Crystal; Symmetry; Functional; Result
Na2PtC2; P-3m1; r²SCAN; "electrons per atom (filled shells, Pt 5d) 9.0; band centre from the valence band top (filled shells, Pt 5d) -2.05 eV; electrons per atom (filled shells, C 2p) 3.3; band centre from the valence band top (filled shells, C 2p) -4.12 eV"
cubic AgMgYLa; F-43m, cubic; r²SCAN; "electrons per atom (filled shells, Ag 4d) 9.7; band centre from the Fermi level (filled shells, Ag 4d) -4.83 eV"
Rb2YTe3O12; R-3m; r²SCAN; "electrons per atom (filled shells, Te 5p) 1.2; band centre from the Fermi level (filled shells, Te 5p) -5.53 eV; electrons per atom (filled shells, O 2p) 5.0; band centre from the Fermi level (filled shells, O 2p) -2.17 eV"
monoclinic In2Mg3I8; C2/m, monoclinic; r2SCAN+rVV10; "electrons per atom (filled shells, In 5s) 2.0; band centre from the valence band top (filled shells, In 5s) -2.81 eV; electrons per atom (filled shells, In 5p) 0.9; electrons per atom (filled shells, I 5p) 5.5; band centre from the valence band top (filled shells, I 5p) -2.27 eV"
monoclinic AcSiS3; P21/c, monoclinic; r2SCAN+rVV10; "electrons per atom (filled shells, Ac 6d) 1.7; electrons per atom (filled shells, Ac 5f) 0.4; band centre from the valence band top (filled shells, Ac 5f) -2.35 eV; electrons per atom (filled shells, Si 3p) 2.4; electrons per atom (filled shells, S 3p) 4.6; band centre from the valence band top (filled shells, S 3p) -2.44 eV"
rhombohedral Bi4La8SbTe3; R-3m, rhombohedral; r2SCAN+rVV10; "electrons per atom (filled shells, La 5d) 2.0; electrons per atom (filled shells, La 4f) 0.2; band centre from the Fermi level (filled shells, La 4f) -1.89 eV; electrons per atom (filled shells, Bi 6s) 1.6; band centre from the Fermi level (filled shells, Bi 6s) -10.83 eV; electrons per atom (filled shells, Bi 6p) 3.7"
antiperovskite InTm3N; -; r²SCAN; "electrons per atom (filled shells, Tm 5d) 1.9; band centre from the Fermi level (filled shells, Tm 5d) -2.66 eV; electrons per atom (filled shells, In 5s) 1.1; band centre from the Fermi level (filled shells, In 5s) -6.34 eV; electrons per atom (filled shells, In 5p) 2.6; band centre from the Fermi level (filled shells, In 5p) -2.15 eV"
monoclinic UNa3F7; Cm, monoclinic; r2SCAN+U; "electrons per atom (filled shells, U 6d) 1.2; band centre from the valence band top (filled shells, U 6d) -5.63 eV; electrons per atom (filled shells, U 5f) 2.6; band centre from the valence band top (filled shells, U 5f) -1.17 eV; electrons per atom (filled shells, F 2p) 5.6; band centre from the valence band top (filled shells, F 2p) -4.69 eV"
orthorhombic BiSnLa4N; Cmcm, orthorhombic; r2SCAN+rVV10; "electrons per atom (filled shells, La 5d) 1.9; band centre from the Fermi level (filled shells, La 5d) -2.17 eV; electrons per atom (filled shells, La 4f) 0.2; band centre from the Fermi level (filled shells, La 4f) -2.03 eV; electrons per atom (filled shells, Sn 5s) 1.4; band centre from the Fermi level (filled shells, Sn 5s) -7.04 eV"
hexagonal AlNiDy3S7; P63, hexagonal; r²SCAN; "electrons per atom (filled shells, Dy 5d) 1.8; electrons per atom (filled shells, Ni 3d) 8.5; band centre from the valence band top (filled shells, Ni 3d) -2.24 eV; electrons per atom (filled shells, Al 3p) 1.6; electrons per atom (filled shells, S 3p) 4.8; band centre from the valence band top (filled shells, S 3p) -2.52 eV"
monoclinic OsRbO4F; C2/m, monoclinic; r²SCAN; "electrons per atom (filled shells, Rb 4p) 6.0; band centre from the valence band top (filled shells, Rb 4p) -7.44 eV; electrons per atom (filled shells, Os 5d) 4.5; band centre from the valence band top (filled shells, Os 5d) -5.19 eV; electrons per atom (filled shells, O 2p) 4.6; band centre from the valence band top (filled shells, O 2p) -2.19 eV"
cubic Cu4PdTi; F-43m, cubic; r²SCAN; "electrons per atom (filled shells, Ti 3d) 2.9; band centre from the Fermi level (filled shells, Ti 3d) -1.97 eV; electrons per atom (filled shells, Pd 4d) 9.4; band centre from the Fermi level (filled shells, Pd 4d) -3.17 eV; electrons per atom (filled shells, Cu 3d) 9.7; band centre from the Fermi level (filled shells, Cu 3d) -3.24 eV"